Computed values

We ran PBE0-D3(BJ)/SMD//B3LYP-D4 on rupture of the Si–O linkage of Si(OH)F2-OSiH3 (a molecular model of SiO2) in water on attack by HO2⁻ (whose O–O linkage stays intact) (extra explicit waters: 3, etchant: 1 M, mechanism: associative) (remark: this method missed its lab check; the change with temperature is unreliable) and found that its log10 of the Eyring rate per bond in s⁻¹ (80 °C, 1 mol/L of etchant) is 0.2.